At the PET-OMAD-S (machine-learned potential) level, NbRuMo2 (space group F-43m) shows a bulk modulus of 249 GPa.
At the GGA-PBEsol level, orthorhombic BaCaAu<sub>4</sub>Si<sub>4</sub> (space group Cmmm) shows a bulk modulus of 98 GPa.
According to MACE-MPA-0 (machine-learned potential), hexagonal SrMg<sub>5</sub> (space group P6/mmm) has a bulk modulus of 27 GPa.
According to GGA-PBEsol, tetragonal Zr<sub>2</sub>CuAl (space group I4/mmm) has a bulk modulus of 115 GPa.